First-principles data

Within HSE06 at r2SCAN's lattice, substitutional P on the C site (P_C) in 4H-SiC [P63mc] (4H polytype, charge state +1, C_3v symmetry) is found to have a mean separation of the defect's phosphorus atom from 4 neighbouring silicon atoms of 2.146 Å.